Computed values

* COH(a) → CO(a) + H(a) on the Al-terminated (100) face of NiAl: rev-vdW-DF2 (remark: this method missed its lab check; only an estimate, as no saddle converged) activation energy from the adsorbed reactant 0.70 eV
* CCCC(C)O(ads) → CCCCC(ads) + O(ads) on Al/Cu-terminated η2-CuAl(001) in the b < c < a axis setting: RPBE//rev-vdW-DF2 (remark: the surface itself rearranges) activation energy from the adsorbed reactant 1.33 eV
* reaction MoH2Cp2* → MoHCp2* + H* on Si-terminated tetragonal MoSi2(112) precovered with 4.8 CH3 per nm², lateral cell area: 1.65 nm²: RPBE//rev-vdW-DF2 (remark: the surface itself rearranges; the layer rearranges into a higher form than its reference, and a lower one may exist; the reactant is unbound in this method, so this means little) activation energy from the adsorbed reactant 2.60 eV
* elementary step CH3CH2OH* → CH3CHOH* + H* on PF3-covered Mo(110) with 3.6 preadsorbed PF3 per nm², lateral cell area: 1.12 nm²: optB88-vdW//rev-vdW-DF2 (remark: the same calculation in rev-vdW-DF2 missed its lab check on clean surfaces' barriers) activation energy from the adsorbed reactant 0.88 eV, reverse reaction barrier with respect to separately adsorbed products 1.01 eV, ΔE_a,app (covered − clean), with gas-phase reference states -0.30 eV
* H-transfer step from adsorbed CH3C(CH)OH to the Ir(100) surface, CH3C(CH)OH* → CH3C(C)OH* + H*: r2SCAN+rVV10//rev-vdW-DF2 (remark: the same calculation in rev-vdW-DF2 missed its lab check) activation energy from the adsorbed reactant 0.60 eV
* step HCOOH* → HCOO* + H* on TMM-precovered Ru(0001) (2.9 TMM/nm²), 1.02 nm² cell, tmm: trimethylenemethane: RPBE//rev-vdW-DF2 (remark: the barrier may be too high, as the path starts above the reactants' lowest state; the reactant is unbound in this method, so this means little) activation energy from the adsorbed reactant 0.20 eV
* rearrangement of Hf(NH)Cl2* into Hf(HCl)NCl* on the Hf/N termination of HfN(100): RPBE//rev-vdW-DF2 activation energy from the adsorbed reactant 2.84 eV
* reaction Rh(CH2CHCHCH2)(Cp)* → Rh(CH2CHCCH2)(Cp)* + H* on Rh(111) precovered with 10.2 O per nm², lateral cell area: 1.57 nm²: RPBE//rev-vdW-DF2 (remark: an adsorbate's ring lies on the surface, and has nearly left its metal; the reactant is unbound in this method, so this means little) activation energy from the adsorbed reactant 0.02 eV
* surface-mediated loss of the CH3NC(CH3)NCH2 ligand, Ru(CH3NC(CH3)NCH2)* → Ru* + CH3NC(CH3)NCH2*, on Al/Ru-terminated RuAl(110): optB88-vdW//rev-vdW-DF2 (remark: the same calculation in rev-vdW-DF2 missed its lab check; the saddle has no imaginary mode on a rigid slab) activation energy from the adsorbed reactant 0.75 eV
* SiCl2(a) → SiCl(a) + Cl(a) on the Si-terminated (110) face of Mo5Si3: RPBE//rev-vdW-DF2 activation energy from the adsorbed reactant 0.88 eV, TS energy vs. gas-phase reactant -0.94 eV
* Si2H6* → SiH3SiH2* + H* on I-precovered, Si-terminated TaSi2(10-12) (6.5 I/nm²), lateral cell area: 1.53 nm²: r2SCAN+rVV10//rev-vdW-DF2 (remark: the same calculation in rev-vdW-DF2 missed its lab check on clean surfaces' barriers; the surface itself rearranges; an adsorbed state may be short-lived; the layer rearranges into a higher form than its reference, and a lower one may exist; the search may have missed a lower arrangement of the layer) activation energy from the adsorbed reactant 1.30 eV, reverse reaction barrier with respect to separately adsorbed products 0.36 eV
* the reaction BF* → B* + F* on Pt(111): rev-vdW-DF2 (remark: this method missed its lab check) activation energy from the adsorbed reactant 3.05 eV
* the reaction Co(Me-amd)2* → Co(CH3NC(CH2)NCH3)(Me-amd)* + H* on Si-terminated CoSi2(111) precovered with 5.4 CH3 per nm², 1.49 nm² cell, Me-amd: N,N'-dimethylacetamidinate: rev-vdW-DF2 (remark: this method missed its lab check on clean surfaces' barriers; the surface itself rearranges; an adsorbed state may be short-lived) activation energy from the adsorbed reactant 1.35 eV
* SiHCl3* → SiCl3* + H* on CoSi(100) (Co/Si-terminated) with 0.6 nm⁻² of preadsorbed 1,4-diisopropyl-1,4-diazabutadiene, 1.56 nm² cell, iPr-dad: 1,4-diisopropyl-1,4-diazabutadiene: RPBE//rev-vdW-DF2 activation energy from the adsorbed reactant 0.27 eV, TS energy vs. gas-phase reactant -0.32 eV
* the reaction Hf(N(CH3)2)3* → Hf(N(CH3)2)2* + N(CH3)2* on Si-terminated HfSi(210) (axes b < c < a): r2SCAN+rVV10//rev-vdW-DF2 (remark: the same calculation in rev-vdW-DF2 missed its lab check; the saddle has no imaginary mode on a rigid slab) activation energy from the adsorbed reactant 1.57 eV
* reaction NiCp(NO)* → Ni(Cp)* + NO* on Ni/Si-terminated NiSi(111) precovered with 7.8 Ni per nm², lateral cell area: 1.16 nm²: optB88-vdW//rev-vdW-DF2 (remark: the same calculation in rev-vdW-DF2 missed its lab check on clean surfaces' barriers) activation energy from the adsorbed reactant 0.42 eV, TS energy vs. gas-phase reactant -2.80 eV